formula  space group  system  method  remark  result
ZrN  P6_3/mmc, hexagonal  (10-10) face, 8.2 Å slab  DFT (PBEsol)  -  mean nearest-neighbour distance 2.230 Å; separation of the film's two opposite outermost atomic planes 6.700 Å; shortest interatomic contact 2.170 Å
YSc2Al2N5  R3m  O substituting for N (site 5 of 5), 1 in 20  DFT (r2SCAN)  -  a 3.122 Å; c lattice constant 38.22 Å; ⟨d⟩ from the doped site to its 6 NNs 2.239 Å; lattice volume change on a per-atom basis -0.284 %
ordered CdTe0.25Se0.5S0.25  P-42m, tetragonal  -  SevenNet-l3i5 (machine-learned potential)  -  Hill-averaged shear modulus G_H 13.58 GPa; Young's modulus E in the Hill approximation 36.94 GPa; highest Gamma-point phonon wavenumber of the calculated cell 232.8 cm^-1; energy of mixing ΔE_mix (reference states: Cd4Se3S and Cd4Te3S, both in space group P-43m) 5.826 meV atom⁻¹; Poisson's ratio (Hill) 0.360; longitudinal acoustic velocity (polycrystalline average) 3.443 km s⁻¹
Al3Ru2  -  (001)-cut slab, thickness ≈ 14 Å, Co substituted for the outermost Al  DFT (PBEsol)  -  electronic density of states near the Fermi level (within about 0.2 eV) 0.764 states/eV per atom; near-E_F spin polarization -42.35 %; maximum local spin moment 1.781 μ_B
LiNbO3-type SnMnO3  -  -  DFT (PBE)  not the ground state  a 5.440 Å; c lattice constant 14.31 Å; volumetric mass density 6.021 g/cc; mean nearest-neighbour distance 2.086 Å; mean nearest-neighbour (NN) distance of manganese for a coordination number of 6 2.228 Å
SnAl4O8  C2/m, monoclinic  neutral O vacancy (VO) (next to 3 Al), 26 atoms per supercell  DFT (PBEsol)  -  average outward displacement of the defect's nearest neighbors -0.071 Å; maximum host-atom displacement 0.148 Å
In2BiSbTe6  Cm, monoclinic  2D slab, 1L nanosheet  PBE+D3(BJ)  doubtful  valence band maximum below the vacuum level 5.06 eV
K3P  P6_3/mmc, hexagonal  (0001) face, 5.1 Å slab  PBE+D3  -  conduction band minimum below the vacuum level 1.83 eV